crystal, case, theory, remark, result
W(CH3)(CH)* dissociation into W(CH3)* and CH* on W(110), -, rev-vdW-DF2, this method missed its lab check, activation barrier from the adsorbed reactant 0.92 eV
SiHI2 on Co/Si-terminated CoSi(100) with 20.5 preadsorbed Co atoms/nm², surface cell area 1.17 nm², RPBE//rev-vdW-DF2, the same calculation in rev-vdW-DF2 missed its lab check on clean surfaces; an adsorbed state may be short-lived, "formation energy (against HI(g), SiH4(g) and H2(g)) -2.57 eV; change in adsorption energy from the clean surface (positive if weaker) -0.09 eV"